We ran HSE06-D3(BJ)//r²SCAN+rVV10 with a CCSD(T) cluster correction on the reaction O-SiH3* + glycol → O-SiH2(OCH2CH2OH)* + H2 (co-reactant's ligand exchange; following O-H* + SiH3(NiPr2) → O-SiH3* + HNiPr2; the grafted Si is bonded to one O of the surface) on hydroxylated α-cristobalite SiO2(101) (single silanols, 4.9 OH/nm²) (1.63 nm² cell) (remark: not checked against measurements) and found that its E(pre-reaction complex) − E(surface) − E(gas-phase reactant) is -0.99 eV, its overall reaction energy ΔE (isolated reactants → isolated products) is -1.49 eV, its reaction energy ΔE_r before product desorption, referenced to the separated reactants is -1.54 eV and its energy required to desorb the gaseous product is 0.05 eV.
When the etch step Br(g) → Br (on the site's own Ge), with none of the surface's bonds parted (the first reaction of Br• near the Ge-Ge dimer bond of (*Ge)2(*GeCl)GeCl) on (2×1)-reconstructed Ge(100) carrying one Cl on every dimer atom (1.28 nm² cell) is calculated with HSE06-D3(BJ)//r²SCAN+rVV10 with a ωB97M-V cluster correction (remark: not checked against measurements; without the halogen atom's spin-orbit coupling), the E_ads of the reactant prior to reaction (more negative = stronger binding) is -0.14 eV.